Calculated properties

compound	symmetry	case	theory	remark	transverse strain along [2-1-10] at 1% tensile strain [%]	transverse strain along [2-1-10] at 2.5% tensile strain [%]	transverse strain along [2-1-10] at 5% tensile strain [%]	transverse strain along [2-1-10] at 7.5% tensile strain [%]	transverse strain along [2-1-10] at 10% tensile strain [%]	transverse strain along [2-1-10] at 12.5% tensile strain [%]
AlN	P6_3mc, hexagonal	ordered alloy with Ge substituting for 1 of 8 Al atoms, wurtzite structure, neutral Al7GeN8 cell of symmetry P3m1, in tension along [0001], other stresses relaxed	r2SCAN	run without spin, though a magnetic state lies lower at the highest stress	-0.3	-0.6	-1.1	-1.4	-1.6	-1.8